Computed values

formula, case, theory, remark, result
amorphous InGaZnO4, "Zn atom (neighbours O at 1.94, 1.94, 1.95 and 1.98 Å; nearest metal Zn at 3.03 Å; 2.07 Å from the defect) at an O vacancy (charge +2; the missing O was bonded to 1 In, 1 Ga and 1 Zn; nearest metals In at 1.7 Å, Zn at 2.1 Å, Zn at 3.0 Å, Ga at 3.1 Å and Ga at 3.4 Å)", LAK ΔSCF on r²SCAN geometries, "not checked against measurements; a learned potential made the glass; includes a lasting rearrangement of the glass; without the cell's charged background, about 0.2 eV higher per unit of positive charge", ΔBE(Zn 2p) relative to the Zn mean in the defect-free film -0.79 eV
amorphous In-Ga-Zn oxide (In:Ga:Zn = 5:1:6), "Zn atom (neighbours O at 1.94, 1.95, 1.97 and 2.00 Å; nearest metal Zn at 2.85 Å; 3.74 Å from the defect) at interstitial H (charge +1; as a hydroxyl; nearest metals Zn at 2.5 Å, Zn at 2.6 Å, In at 2.7 Å, In at 3.0 Å and Zn at 3.3 Å)", LAK ΔSCF on r²SCAN geometries, "not checked against measurements; a learned potential made the glass; without the cell's charged background, about 0.2 eV higher per unit of positive charge", ΔBE(Zn 2p) relative to the Zn mean in the defect-free film -0.58 eV
zincite (ZnO), "Nb-for-Zn substitution, charge +3, atom: Zn with 3 O at 1.90 Å, 5.4 Å from the defect", HSE06 ΔSCF on r²SCAN geometries, "such values missed their lab check, which had only other elements", "E_B(Zn 2p) − E_B(Zn 2p, perfect crystal) 1.72 eV"
a-InZnO (In:Zn = 1:3), "Zn atom (neighbours O at 1.83, 1.84 and 2.00 Å; nearest metal Zn at 2.94 Å; 2.37 Å from the defect) at an O vacancy (charge +2; the missing O was bonded to 4 Zn; nearest metals Zn at 2.4 Å, Zn at 2.5 Å, Zn at 2.6 Å, Zn at 2.6 Å and Zn at 3.3 Å)", HSE06 ΔSCF on r²SCAN geometries, "not checked against measurements; a learned potential made the glass; includes a lasting rearrangement of the glass; without the cell's charged background, about 0.2 eV higher per unit of positive charge", ΔBE(Zn 2p) relative to the Zn mean in the defect-free film 0.55 eV
amorphous InGaZnO_x (In/Ga/Zn molar ratio 1/1/2), "Zn atom (neighbours O at 1.92, 1.97, 1.98 and 2.06 Å; nearest metal Zn at 2.86 Å), quenched structure 3, no defects", HSE06 ΔSCF on r²SCAN geometries, not checked against measurements; a learned potential made the glass, ΔBE(Zn 2p) relative to the Zn mean in the defect-free film -0.26 eV
amorphous SiO2 on amorphous InGaZnO4, Zn atom (bonded to 5 O at 1.98 to 2.30 Å; 2.7 Å from the defect's centre; 0.2 Å into the amorphous InGaZnO4 from the interface) at an O vacancy with added F (charge +1; 2.1 Å into the amorphous SiO2 from the interface) in a stack, HSE06 ΔSCF, atoms' shifts narrowly missed their lab check; one small model of the interface; includes a wider rearrangement of the stack; atoms move off their sites, Zn 2p binding energy shift relative to the average inside the defect-free amorphous InGaZnO4 0.59 eV
amorphous InGaZnO_x (In/Ga/Zn molar ratio 3/1/2), "Zn atom (neighbours O at 1.89, 1.97 and 2.07 Å; H at 1.62 Å; nearest metal Zn at 2.62 Å; 1.62 Å from the defect) at an O vacancy holding two H (charge 0; as two H on metals; the missing O was bonded to 2 In, 1 Ga and 1 Zn; nearest metals In at 2.1 Å, In at 2.1 Å, Ga at 2.3 Å, Zn at 2.8 Å and Ga at 3.3 Å)", HSE06 ΔSCF on r²SCAN geometries, not checked against measurements; a learned potential made the glass; includes a lasting rearrangement of the glass, ΔBE(Zn 2p) relative to the Zn mean in the defect-free film -0.35 eV
amorphous InGaZnO_x (In/Ga/Zn molar ratio 4/1/1), "Zn atom (neighbours O at 1.92, 1.93, 1.99 and 2.01 Å; nearest metal Zn at 2.94 Å), quenched structure 1, no defects", r²SCAN ΔSCF, not checked against measurements; a learned potential made the glass, ΔBE(Zn 2p) relative to the Zn mean in the defect-free film -0.19 eV
a-InZnO (In:Zn = 1:2), "Zn atom (neighbours O at 1.95, 2.00 and 2.06 Å; H at 1.60 Å; nearest metal Zn at 2.71 Å; 1.6 Å from the defect) at an O vacancy holding one H (charge -1; as H on metal; the missing O was bonded to 1 In and 3 Zn; nearest metals In at 1.9 Å, Zn at 1.9 Å, Zn at 2.3 Å, Zn at 2.4 Å and Zn at 3.6 Å)", LAK ΔSCF on r²SCAN geometries, "not checked against measurements; a learned potential made the glass; it may ionize in a larger cell; metals trap two of the electrons, and in HSE06 such forms are almost never as stable as charge +1; without the cell's charged background, about 0.2 eV higher per unit of positive charge", ΔBE(Zn 2p) relative to the Zn mean in the defect-free film 0.21 eV
amorphous In-Ga-Zn oxide (In:Ga:Zn = 2:3:1), "random atom, defect-free", r²SCAN ΔSCF, not checked against measurements; a learned potential made the glass, "Zn 2p core-level shift (CLS) averaged over 4 sites and referenced to the mean Zn binding energy in the defect-free film 0.17 eV; ΔBE(Zn 2p) relative to the Zn mean in the defect-free film (min of 4 sites) -0.04 eV; shift in Zn 2p core-electron binding energy (ΔCEBE) from the Zn average of the film without defects, maximum of 4 sites 0.41 eV; 1-sigma scatter of the zinc 2p core-electron binding energy shift (ΔCEBE) across 4 sites 0.19 eV"
amorphous InGaZnO_x (In/Ga/Zn molar ratio 2/1/3), "Zn atom (neighbours O at 1.93, 1.99, 2.14 and 2.36 Å; H at 1.77 Å; nearest metal Zn at 2.88 Å; 1.77 Å from the defect) at an O vacancy holding one H (charge +1; as H on metal; the missing O was bonded to 2 In and 1 Zn; nearest metals Zn at 1.8 Å, In at 2.0 Å, In at 2.3 Å, In at 3.3 Å and Zn at 3.5 Å)", r²SCAN ΔSCF, "not checked against measurements; a learned potential made the glass; without the cell's charged background, about 0.2 eV higher per unit of positive charge", ΔBE(Zn 2p) relative to the Zn mean in the defect-free film 0.31 eV
amorphous InGaZnO_x (In/Ga/Zn molar ratio 2/1/2), "Zn atom (with a share of the trapped electrons; neighbours O at 1.94, 1.99 and 2.03 Å; nearest metal In at 2.56 Å; 1.8 Å from the defect) at an O vacancy (charge 0; the missing O was bonded to 2 In and 2 Zn; nearest metals Zn at 1.8 Å, In at 1.9 Å, Zn at 2.2 Å, In at 2.5 Å and In at 2.9 Å)", r²SCAN ΔSCF, not checked against measurements; a learned potential made the glass; it may ionize in a larger cell, ΔBE(Zn 2p) relative to the Zn mean in the defect-free film -0.18 eV